Simulation summary

Formula, Case, Theory, Largest Ru-C bond length inside the adsorbate [Å]
Ru(acac)2(CO)2 adsorbed on Ru(0001) precovered with 1.3 acac per nm², "1.59 nm² cell, acac: acetylacetonate", rev-vdW-DF2, 2.13